Computed values

[optB88-vdW//r2SCAN+rVV10] clean W(110) surface, tetrakis(ethylmethylamido)hafnium adsorbed on a full inhibitor layer of butylphosphonic acid (bound by BuPO3H2 → PC4H10O3* + ½ H2; 5.4 per nm²), less one molecule per cell,, lateral cell area: 1.48 nm² (remark: not checked against measurements; the reference layer relaxed to a lower form): molecular adsorption energy (negative if bound) = -0.97 eV